First-principles data

When Mg5STe4 (I-4) is calculated with SG4, the average volume per atom is 30.7 Å3/atom.
When Rb3Sc2AlSb3H3 (R3, #146) is calculated with MS1, the ΔEf is -0.48 eV per atom.
We ran PET-OMat-S+D3(BJ) (machine-learned potential) on Al2GaP3Ge3S3 (P31m, #157) and found that its ΔEf is -0.45 eV per atom.
When La2Pt2O3N (Fmmm, #69) is calculated with HSE, the average volume per atom is 14.4 Å3/atom.
When ordered BeCdS0.5Te1.5 (Pmm2, #25) is calculated with HSE, the calculated VBM–CBM gap is 1.91 eV.
We ran PET-OMAD-S (machine-learned potential) on VAu (Pmma, #51) and found that its G_Hill is 41.63 GPa, its modulus of elasticity (Hill average) is 116.8 GPa, its polycrystalline Poisson's ratio ν (Hill average) is 0.402, its isotropic aggregate VP is 4.273 km/s, its vt (polycrystal) is 1.727 km/s and its θD^el is 237.4 K.
When Sc2Co (I4/mcm) (on the lattice of Nb2Co) is calculated with r²SCAN (remark: without LO-TO splitting), the highest Γ-point phonon frequency is 296 cm^-1.
When Ga4N3P (P-43m, #215) (lattice parameters set to Al4N3P values) is calculated with r2SCANh, the calculated direct gap Eg,dir is 0.754 eV.
We ran r²SCAN on YTi2TaO8 (I-4m2, #119) and found that its calculated direct gap Eg,dir is 3.226 eV.
When Pd2PtCu (P4/mmm, #123) is calculated with GGA-PBEsol, the frequency of the lowest Γ-point optical mode (negative values denote imaginary frequencies) is 102.5 cm^-1.
We ran r2SCAN+rVV10 on Ag2CuSbTe4 (I-42m) (+1% uniaxial strain along [100]) and found that its electronic density of states near the Fermi level (within about 0.2 eV) is 0.345 states/eV per atom, its total energy per atom referenced to zero strain is 0.221 meV atom⁻¹ and its tension-positive uniaxial stress is 0.230 GPa.
We ran HSE12s on Ag2ZnGeS3Se (Cm, #8) and found that its average volume per atom is 22.6 Å3/atom.
When Rb2MgZn2Se4 (C2/m, #12) is calculated with RS-DDH, the calculated VBM–CBM gap is 3.44 eV.
We ran DD-RSH-CAM on YTeH (P-6m2, #187) (-3.6% axial strain along [0001] at fixed cross-section) and found that its calculated VBM–CBM gap is 1.84 eV.
When MgTaGe (P4/nmm, #129) is calculated with r²SCAN, the bulk resistivity at room temperature is 23.1 uOhm cm.
We ran HSE12 on Sn3PtS6Se2 (P3m1, #156) (-1.2% axial strain in the [11-20] direction) and found that its calculated direct gap Eg,dir is 2.452 eV.